TaBa$_2$S$_2$Se$_2$ (100) surface (space group I4/mmm), 9.5 Å thick film
functional: rev-vdW-DF2
density of states within about 0.2 eV of the Fermi level: 0.342 states/eV per atom

V$_3$Te$_2$ (space group I4/mmm), two-dimensional structure, 1L
functional: HISS+SOC
density of states within about 0.2 eV of the Fermi level: 0.377 states/eV per atom

In$_2$PtSc (100) surface (space group I4/mmm), 4.5 Å thick film
functional: DFT-PBEsol
remark: doubtful
density of states within about 0.2 eV of the Fermi level: 0.742 states/eV per atom

AgPd$_2$Sb (space group Fm$\bar{3}$m)
functional: AM05
density of states within about 0.2 eV of the Fermi level: 0.407 states/eV per atom
mean Fermi velocity: 7.275 10⁵ m/s

Zn$_4$Ca$_5$Ge (110) surface (space group P4/mmm), 5.1 Å thick film
functional: DFT-PBEsol
density of states within about 0.2 eV of the Fermi level: 0.681 states/eV per atom

Ag2In (space group Pnma), (010) surface, 8.4 Å film
functional: HISS
remark: doubtful
density of states within about 0.2 eV of the Fermi level: 0.260 states/eV per atom

In$_4$Pd$_5$Zr (110) surface (space group P4/mmm), 9.4 Å thick film
functional: MS-B86bl
remark: doubtful
density of states within about 0.2 eV of the Fermi level: 0.437 states/eV per atom

Bi$_2$SnHg (space group R$\bar{3}$m)
functional: DFT-PBEsol
density of states within about 0.2 eV of the Fermi level: 0.542 states/eV per atom
mean Fermi velocity: 10.81 10⁵ m/s
shear modulus (Hill average): 16.03 GPa
Young's modulus (Hill average): 43.81 GPa
elastic constant C11: 76.58 GPa
elastic constant C12: 38.51 GPa

Ag$_2$Pt$_3$, (0001) slab, thickness t ≈ 12 Å
functional: PBEsol+SOC
density of states within about 0.2 eV of the Fermi level: 0.639 states/eV per atom

BaCuSe2, (001) film, about 9 Å thick (on the ordered crystal's own axes)
functional: rev-vdW-DF2
density of states within about 0.2 eV of the Fermi level: 0.266 states/eV per atom

Nb2CuCS2 (space group P3m1), (11-20) surface, 8.3 Å film
functional: DFT (LDA)
density of states within about 0.2 eV of the Fermi level: 0.410 states/eV per atom

Pd8Au (space group I4/mmm)
functional: DFT-HSE06
density of states within about 0.2 eV of the Fermi level: 1.207 states/eV per atom

NbW (space group Cmmm), (010) surface, 11.3 Å film
functional: DFT-HSE06
density of states within about 0.2 eV of the Fermi level: 0.595 states/eV per atom

AlTa$_2$Zr$_3$C$_2$ (space group P3m1)
functional: DFT-HSE06
density of states within about 0.2 eV of the Fermi level: 0.508 states/eV per atom

Y6In2C (space group Fm-3m), (111) surface, 11.2 Å film
functional: HISS
density of states within about 0.2 eV of the Fermi level: 0.499 states/eV per atom

WMoPt4, (110) film, about 8 Å thick, with Fe for the outermost Mo
functional: DFT-r2SCAN
remark: doubtful
density of states within about 0.2 eV of the Fermi level: 0.860 states/eV per atom